First-principles data

formula; system; functional; remark; Gibbs energy of the product complex relative to the separated reactants (25 °C) [kJ/mol]
H3PO4-assisted hydrolysis of the Si–N bond in the silicon oxynitride cluster model Si(OSiH3)3-NHSiH3 in aqueous solution; plus 3 explicit H2O, etchant conc. 1 M, proceeding associatively; ωB97M-V/C-PCM//B3LYP-D4; this method missed its lab check; -10.6
NH3-aided reaction of Si(NHSiH3)2F-NHSiH3 (SiN cluster model) with liquid water to break the Si-N bond; plus 3 explicit H2O, etchant conc. 1 M, proceeding associatively; LC-ωPBE-D3(BJ)/SMD//B3LYP-D4; this method missed its lab check; -5.2
Si–Ge bond cleavage in SiHF2-GeH3 (a cluster model of SiGe) by HF2⁻ in aqueous solution; plus 3 explicit H2O, etchant conc. 1 M, proceeding associatively; ωB97M-V/C-PCM//B3LYP-D4; this method missed its lab check; -125.5
Si-Si bond cleavage in Si(OH)3-SiH2OH (a cluster model of silicon) by OH⁻ in aqueous solution; plus 3 explicit H2O, etchant conc. 1 M, proceeding associatively; LC-ωPBE-D3(BJ)/SMD//B3LYP-D4; this method missed its lab check; -138.7
aqueous-phase Si–N bond breaking by H3PO4 in silicon nitride modeled by the Si(NHSiH3)F2-NHSiH3 cluster; plus 3 explicit H2O, etchant conc. 1 M, proceeding associatively; PBE0-D3(BJ)/SMD//B3LYP-D4; this method missed its lab check; -31.2
reaction in water of the HF2⁻ anion with the silicon nitride model compound Si(NH2)2F-NHSiH3 to break the Si–N bond; plus 4 explicit H2O, etchant conc. 1 M, proceeding associatively; ωB97M-V/C-PCM//B3LYP-D4; this method missed its lab check; -51.5
aqueous-phase Si–O bond scission by H2O, assisted by H3PO4, in the Si(OH)3–OB(OH)2 cluster model of borosilicate glass; plus 3 explicit H2O, etchant conc. 1 M, proceeding associatively; ωB97M-V/C-PCM//B3LYP-D4; this method missed its lab check; 34.5
Si–Ge bond cleavage in Si(GeH3)(OH)2-GeH3 (a cluster model of SiGe) by HF2⁻ in aqueous solution; plus 3 explicit H2O, etchant conc. 1 M, proceeding associatively; ωB97M-V/SMD//B3LYP-D4; this method missed its lab check; -92.5
the aqueous cleavage of the Si-N bond of Si(CH3)(NH2)2-NHSiH3 (a cluster model of SiCN) by HF2⁻; 3 further explicit waters, etchant at 1 mol/L, associative path; LC-ωPBE-D3(BJ)/SMD//B3LYP-D4; this method missed its lab check; 1.1
aqueous cleavage of the Hf-O bond of Hf(OH)3-OTi(OH)3 (a cluster model of doped or mixed HfO2) by H2O2 (keeping its O-O bond); pathway with the entering group first bound to the metal, at 1 M etchant with 3 more explicit waters; LC-ωPBE-D3(BJ)/SMD//B3LYP-D4; "this method missed its lab check; includes the metal's uptake of water; the metal may hold too few waters; forms with a further bridge, which can be much lower, were left out"; -18.6
aqueous cleavage of the In-O bond of [In(OH)3-OSi(OH)3]⁻ (a cluster model of a silicate of In) by H2O2 (keeping its O-O bond); pathway with the entering group first bound to the metal, at 1 M etchant with 3 more explicit waters; LC-ωPBE-D3(BJ)/SMD//B3LYP-D4; "this method missed its lab check; includes the metal's uptake of water; the metal may hold too few waters; forms with a further bridge, which can be much lower, were left out"; 15.4
the aqueous cleavage of the P-O bond of PO(OH)2-OSi(OH)3 (a cluster model of phosphosilicate glass) by HF with H3O⁺; 3 further explicit waters, etchant at 1 mol/L, its parts already together, associative path; ωB97M-V/C-PCM//B3LYP-D4; this method missed its lab check; 12.7